Calculated properties

Q: What does DFT (r2SCAN) give for an O atom (bonded to 1 In and 3 Zn at 1.98 to 2.24 Å) in amorphous In-Zn oxide (In:Zn = 1:2) (defect-free, quenched sample 2) (remark: such values missed their lab check; a learned potential made the glass)?
A: The ¹⁷O quadrupole coupling C_Q (eQV_zz/h) is 1.30 MHz and the η (EFG) is 0.57.

Q: What does optB88-vdW//rev-vdW-DF2 give for the dissociation of adsorbed CHOH into adsorbed COH and H on Ni/Si-terminated NiSi(010) (b < a < c setting) (remark: the same calculation in rev-vdW-DF2 missed its lab check)?
A: The forward barrier E$_a$,fwd, referenced to the adsorbed reactant is 1.04 eV.